Simulation summary

With ωB97M-V//ωB97X-D3(BJ), we obtain for gaseous CrCp(NH2) (name: amido(cyclopentadienyl)chromium) a Cr 3d share of the extra electron's orbital in the relaxed anion of 66 %, a C 2p share of the extra electron's orbital in the relaxed anion of 13 %, a N 2p share of the extra electron's orbital in the relaxed anion of 9 %, a Cr 4s share of the extra electron's orbital in the relaxed anion of 8 % and a root-mean-square radius of the extra electron's orbital in the relaxed anion of 1.6 Å.